DFT results

Compound & Space group & Case & Theory & VBM depth below vacuum [eV] \\
\hline
lead disulfide (PbS$_2$) & No. 58 & (100)-oriented surface, 10.8 Å thin film & WC & 4.47 \\